First-principles data

double perovskite Ba2ScTaO6 (space group Fm-3m), Ta on Sc's site by r2SCAN with HSE06 band edges => number of singly occupied orbitals in the +2 charge state 0.00, number of singly occupied orbitals in the +1 charge state 1
cubic W<sub>2</sub>ZrO<sub>8</sub> (space group No. 198), Mn at the Zr position by r2SCAN with HSE06 band edges (remark: further charges may be stable) => number of singly occupied orbitals in the +2 charge state 1, number of singly occupied orbitals in the +1 charge state 2, number of singly occupied orbitals in the 0 charge state 3, number of singly occupied orbitals in the -1 charge state 4, number of singly occupied orbitals in the -2 charge state 5
ZrSr<sub>6</sub>O<sub>8</sub> (space group No. 225), Sr vacancy by r2SCAN with HSE06 band edges => number of singly occupied orbitals in the +1 charge state 1, number of singly occupied orbitals in the 0 charge state 0.00, number of singly occupied orbitals in the -1 charge state 1, number of singly occupied orbitals in the -2 charge state 0.00
Cu2ZnSnSeS3 (space group P1), N on S's site, site 1a at 0.11 0.65 0.74 by r2SCAN with HSE06 band edges (remark: further charges may be stable) => number of singly occupied orbitals in the 0 charge state 1, number of singly occupied orbitals in the -1 charge state 0.00
alpha-MoO3 (space group Pnma), F on O's site, site 4c at 0.09 0.25 0.52 by r2SCAN+rVV10 with HSE06 band edges (remark: further charges may be stable) => number of singly occupied orbitals in the +1 charge state 0.00, number of singly occupied orbitals in the 0 charge state 1
ordered In<sub>0.5</sub>Al<sub>0.5</sub>N (space group No. 33), Al self-interstitial by r2SCAN with HSE06 band edges (remark: further charges may be stable) => number of singly occupied orbitals in the +3 charge state 0.00, number of singly occupied orbitals in the +2 charge state 1, number of singly occupied orbitals in the +1 charge state 0.00
wurtzite-derived Mg<sub>2</sub>PN<sub>3</sub>, vanadium at the Mg position by r2SCAN with HSE06 band edges => number of singly occupied orbitals in the +3 charge state 0.00, number of singly occupied orbitals in the +2 charge state 1, number of singly occupied orbitals in the +1 charge state 2, number of singly occupied orbitals in the 0 charge state 3, number of singly occupied orbitals in the -1 charge state 4
ordered Hf<sub>0.875</sub>Zr<sub>0.125</sub>O<sub>2</sub> (space group No. 2), Hf vacancy, site 2i at 0.33 0.09 0.97 by r2SCAN with HSE06 band edges => number of singly occupied orbitals in the +2 charge state 0.00, number of singly occupied orbitals in the 0 charge state 0.00, number of singly occupied orbitals in the -3 charge state 1, number of singly occupied orbitals in the -4 charge state 0.00
MoMgTeO<sub>6</sub> (space group No. 18), N at the O position, site 4c at 0.23 0.17 0.21 by r2SCAN+rVV10 with HSE06 band edges (remark: further charges may be stable) => number of singly occupied orbitals in the +3 charge state 2, number of singly occupied orbitals in the +1 charge state 0.00, number of singly occupied orbitals in the 0 charge state 1, number of singly occupied orbitals in the -1 charge state 0.00
4H-AlN, Si at the N position, site 2a at 0 0 0.31 by r2SCAN with HSE06 band edges (remark: further charges may be stable) => number of singly occupied orbitals in the +3 charge state 0.00, number of singly occupied orbitals in the +2 charge state 1, number of singly occupied orbitals in the +1 charge state 0.00, number of singly occupied orbitals in the 0 charge state 1, number of singly occupied orbitals in the -1 charge state 0.00
Sr2TeF2 (space group I4/mmm), N on Te's site by r2SCAN with HSE06 band edges => number of singly occupied orbitals in the +2 charge state 1, number of singly occupied orbitals in the +1 charge state 0.00, number of singly occupied orbitals in the -1 charge state 0.00
Mo<sub>4</sub>Nd<sub>2</sub>TlLiO<sub>16</sub> (space group No. 15), Li vacancy by r2SCAN with HSE06 band edges (remark: further charges may be stable) => number of singly occupied orbitals in the 0 charge state 1, number of singly occupied orbitals in the -1 charge state 0.00
monoclinic Sc<sub>2</sub>O<sub>3</sub>, Sc self-interstitial by r2SCAN with HSE06 band edges => number of singly occupied orbitals in the +3 charge state 0.00, number of singly occupied orbitals in the +2 charge state 1, number of singly occupied orbitals in the +1 charge state 2, number of singly occupied orbitals in the 0 charge state 3
two-layer pseudowollastonite (CaSiO<sub>3</sub>), C at the O position, site 8f at 0.11 0.31 0.75 by r2SCAN with HSE06 band edges (remark: further charges may be stable) => number of singly occupied orbitals in the -2 charge state 0.00
Mo<sub>3</sub>InLiO<sub>8</sub> (space group No. 156), Nb at the Mo position by r2SCAN with HSE06 band edges => number of singly occupied orbitals in the +1 charge state 0.00, number of singly occupied orbitals in the 0 charge state 1, number of singly occupied orbitals in the -1 charge state 0.00
Li<sub>2</sub>PtI<sub>6</sub>O<sub>18</sub> (space group No. 143), Mg at the Li position, site 1a at 0 0 0 by r2SCAN with HSE06 band edges => number of singly occupied orbitals in the +1 charge state 0.00, number of singly occupied orbitals in the 0 charge state 1, number of singly occupied orbitals in the -1 charge state 0.00
cubic perovskite SrSiO<sub>3</sub>, N at the O position by r2SCAN with HSE06 band edges => number of singly occupied orbitals in the +1 charge state 2, number of singly occupied orbitals in the 0 charge state 1, number of singly occupied orbitals in the -1 charge state 0.00
SI2O6 (space group C2/c), O vacancy, site 8f at 0.22 0.49 0.14 by r2SCAN+rVV10 with HSE06 band edges => number of singly occupied orbitals in the 0 charge state 0.00, number of singly occupied orbitals in the -1 charge state 1, number of singly occupied orbitals in the -2 charge state 0.00
ZnAgPS<sub>4</sub> (space group No. 33), N at the S position, site 4a at 0.11 0.75 0.33 by r2SCAN with HSE06 band edges (remark: further charges may be stable) => number of singly occupied orbitals in the 0 charge state 1, number of singly occupied orbitals in the -1 charge state 0.00
Sr5Mo2N7 (space group P-1), O on N's site, site 2i at 0.47 0.35 0.42 by r2SCAN with HSE06 band edges (remark: further charges may be stable) => number of singly occupied orbitals in the +1 charge state 0.00, number of singly occupied orbitals in the 0 charge state 1
GaAlSb2 (space group I-42d), Sb on Al's site by r2SCAN+rVV10 with HSE06 band edges (remark: further charges may be stable) => number of singly occupied orbitals in the +2 charge state 0.00, number of singly occupied orbitals in the +1 charge state 1, number of singly occupied orbitals in the 0 charge state 0.00, number of singly occupied orbitals in the -2 charge state 0.00
InGaN2 (space group Pmc21), Ga vacancy by r2SCAN with HSE06 band edges => number of singly occupied orbitals in the +3 charge state 0.00, number of singly occupied orbitals in the +2 charge state 1, number of singly occupied orbitals in the +1 charge state 0.00
LuRbO<sub>2</sub> (space group No. 166), O vacancy by r2SCAN with HSE06 band edges (remark: further charges may be stable) => number of singly occupied orbitals in the +2 charge state 0.00, number of singly occupied orbitals in the +1 charge state 1, number of singly occupied orbitals in the 0 charge state 0.00
CuYS<sub>2</sub> (space group No. 62), Cr at the Cu position by r2SCAN with HSE06 band edges => number of singly occupied orbitals in the +2 charge state 3, number of singly occupied orbitals in the +1 charge state 4, number of singly occupied orbitals in the 0 charge state 5, number of singly occupied orbitals in the -1 charge state 4